monoclinic TiSi$_3$O$_8$ in C2/m, No. 12, using the GeSi$_3$O$_8$ cell parameters
functional: PBEsol
hole mass (harmonic mean over directions): 1.439 m_e